First-principles data

Crystal, Space group, Functional, Result
ScMgCo4B4, P4/mmm, r2SCAN, mean Bader basin volume (Sc) 9.3 Å³; mean Bader basin volume (Mg) 5.0 Å³; mean Bader basin volume (Co) 11.3 Å³; mean Bader basin volume (B) 9.8 Å³
RaMgF4, Cmc21, r2SCAN, mean Bader basin volume (Ra) 26.4 Å³; mean Bader basin volume (Mg) 4.5 Å³; mean Bader basin volume (F) 14.6 Å³
orthorhombic Ga₂Cu₉La₃, Immm, r2SCAN, mean Bader basin volume (La) 21.1 Å³; mean Bader basin volume (Cu) 16.2 Å³; mean Bader basin volume (Ga) 16.7 Å³
TaFeNiRu, Pmmm, r2SCAN, mean Bader basin volume (Ta) 12.8 Å³; mean Bader basin volume (Fe) 11.5 Å³; mean Bader basin volume (Ni) 12.5 Å³; mean Bader basin volume (Ru) 16.4 Å³
monoclinic Pd₂Ca₄Sr, P2₁/m, r2SCAN, mean Bader basin volume (Sr) 26.7 Å³; mean Bader basin volume (Ca) 21.3 Å³; mean Bader basin volume (Pd) 53.2 Å³
La2Pt3Zn2, Cmcm, r2SCAN, mean Bader basin volume (La) 20.8 Å³; mean Bader basin volume (Pt) 25.7 Å³; mean Bader basin volume (Zn) 14.1 Å³
Hf3CoNi2, P4/mmm, r2SCAN, mean Bader basin volume (Hf) 14.2 Å³; mean Bader basin volume (Co) 17.4 Å³; mean Bader basin volume (Ni) 17.5 Å³
orthorhombic Zn₃AuAg, Pnma, r2SCAN, mean Bader basin volume (Ag) 17.5 Å³; mean Bader basin volume (Au) 20.0 Å³; mean Bader basin volume (Zn) 13.7 Å³
cubic MoWVTa, F4̄3m, r2SCAN, mean Bader basin volume (Ta) 15.8 Å³; mean Bader basin volume (V) 11.1 Å³; mean Bader basin volume (W) 18.8 Å³; mean Bader basin volume (Mo) 16.8 Å³
tetragonal Zn₉AuPd₂, P4/mmm, r2SCAN, mean Bader basin volume (Pd) 17.6 Å³; mean Bader basin volume (Au) 20.6 Å³; mean Bader basin volume (Zn) 12.7 Å³
triclinic CsAsBrF₃, P1̄, r2SCAN, mean Bader basin volume (Cs) 37.7 Å³; mean Bader basin volume (As) 16.3 Å³; mean Bader basin volume (Br) 42.3 Å³; mean Bader basin volume (F) 16.3 Å³
tetragonal AlPt₆Nb, P4/mmm, r2SCAN, mean Bader basin volume (Nb) 11.4 Å³; mean Bader basin volume (Pt) 17.5 Å³; mean Bader basin volume (Al) 5.7 Å³
monoclinic TiP₄O₁₂, C2/c, r2SCAN, mean Bader basin volume (Ti) 6.8 Å³; mean Bader basin volume (P) 2.9 Å³; mean Bader basin volume (O) 15.9 Å³
NZP-type RbHf₂P₃O₁₂, -, r2SCAN, mean Bader basin volume (Rb) 26.7 Å³; mean Bader basin volume (Hf) 9.9 Å³; mean Bader basin volume (P) 2.7 Å³; mean Bader basin volume (O) 16.8 Å³
Rb3InS3, C2/m, r2SCAN+rVV10, mean Bader basin volume (Rb) 29.6 Å³; mean Bader basin volume (In) 19.3 Å³; mean Bader basin volume (S) 39.8 Å³
orthorhombic Pd₃ZrHf₂, Cmmm, r2SCAN, mean Bader basin volume (Hf) 14.1 Å³; mean Bader basin volume (Zr) 15.4 Å³; mean Bader basin volume (Pd) 22.2 Å³
Sr2Al2Ge3, C2/m, r2SCAN, mean Bader basin volume (Sr) 20.2 Å³; mean Bader basin volume (Al) 10.7 Å³; mean Bader basin volume (Ge) 37.9 Å³
rhombohedral Zn₄LiP₃, R3̄m, r2SCAN, mean Bader basin volume (Li) 3.9 Å³; mean Bader basin volume (Zn) 14.3 Å³; mean Bader basin volume (P) 26.0 Å³
orthorhombic Co₅Pr₂B₂, Cmcm, r2SCAN, mean Bader basin volume (Pr) 17.9 Å³; mean Bader basin volume (Co) 13.0 Å³; mean Bader basin volume (B) 8.6 Å³
monoclinic Bi₅Sb₂O₁₂, C2/m, r2SCAN, mean Bader basin volume (Bi) 19.5 Å³; mean Bader basin volume (Sb) 10.0 Å³; mean Bader basin volume (O) 14.9 Å³
tetragonal PdIrRh₄, P4/mmm, r2SCAN, mean Bader basin volume (Rh) 13.7 Å³; mean Bader basin volume (Ir) 14.8 Å³; mean Bader basin volume (Pd) 14.3 Å³
La2NiRhGe4, Amm2, r2SCAN, mean Bader basin volume (La) 21.9 Å³; mean Bader basin volume (Ni) 14.7 Å³; mean Bader basin volume (Rh) 19.9 Å³; mean Bader basin volume (Ge) 20.4 Å³
monoclinic Mo₃TlRb₂F₁₂, C2/m, r2SCAN+U, mean Bader basin volume (Rb) 29.0 Å³; mean Bader basin volume (Tl) 28.9 Å³; mean Bader basin volume (Mo) 12.9 Å³; mean Bader basin volume (F) 16.0 Å³
tetragonal Y₂BC₂, I4/mmm, r2SCAN, mean Bader basin volume (Y) 14.4 Å³; mean Bader basin volume (B) 6.6 Å³; mean Bader basin volume (C) 18.4 Å³